Computed values

[r2SCAN meta-GGA] CuZrHfSi₄ [Cmcm]: electrons per atom (filled shells, Hf 5d) = 3.4, band centre from the Fermi level (filled shells, Hf 5d) = -3.15 eV, electrons per atom (filled shells, Zr 4d) = 3.4, band centre from the Fermi level (filled shells, Zr 4d) = -2.38 eV, electrons per atom (filled shells, Cu 3d) = 9.7, band centre from the Fermi level (filled shells, Cu 3d) = -3.68 eV
[r²SCAN+rVV10] AmKSe₄ [P4/nbm]: states at the Fermi level = 0.32 per eV per atom